First-principles data

compound, symmetry, case, method, computed band gap [eV], expt.
PbSnSeTe, R-3m, -, TASK, 0.75, -
YScAl2N4, C2/m, +3% biaxial strain in the (001) plane, LMBJ, 1.72, -
In₂Ga₃N₃Sb₂, R3m, -, GGA-PBEsol, 0.00, -
InScO₃, P6₃/mmc, -, GW (G0W0 from PBE), 3.59, -
CrSi2, Fddd, +3% biaxial strain in the (001) plane, HSE, 0.83, "unstrained CrSi2 (P6222): band gap = 0.36 eV (single crystal, indirect, optical)"
YBiO2Se, I4mm, -, WC, 1.46, -
ZnIr₂Sn₂, P-3m1, lattice fixed to that of MgIr₂Sn₂, LDA+SOC, 0.00, -
ordered MgS₀.₅Te₀.₅, R3m, -, HSE12, 2.59, -
Sc₄PSe₃, Pm-3m, "(111) biaxial strain, ε_∥ = +2%, ε_⊥ = 0", HSE, 0.00, -
Cs₃RbTeHI, I4mm, -, GGA-PBEsol, 2.05, -
AuLi, Pmma, -, HSE, 0.00, -
Mo₂Pd₅Ir, Amm2, +3.38% [100]/[001] shear strain, HSE, 0.00, -
CrFeCoPb, F-43m, lattice fixed to that of CrFeCoGe, r²SCAN, 0.00, -
ordered Sr₀.₇₅Ca₀.₂₅Br₂, I4/mmm, uniaxial strain ε = +1.5% along [001], GW (G0W0 from r2SCAN), 6.17, -
TaVGe, I4/mmm, -, GGA-PBEsol, 0.00, -
Pb₄At₅I₃, Cm, -, rVV10, 1.53, -